Calculated properties

| compound | case | functional | remark | shortest O-Al bond distance [Å] | maximum O–Al bond length [Å] |
|---|---|---|---|---|---|
| OH-terminated amorphous Al2O3 (7.2 OH nm⁻²) | surface O atom (bonded to 2 Al; 4.9 Å below the adsorbate-free surface's top heavy atom) beside reacted Zr(NEtMe)4 (turned into C12H33N4Zr (with H from the slab, on O)), surface coverage 0.45 nm⁻² | r2SCAN+rVV10 | one small patch, and a learned potential made the glass; the surface is metastable, as it has a lower form; other products may be lower | 1.70 | 1.72 |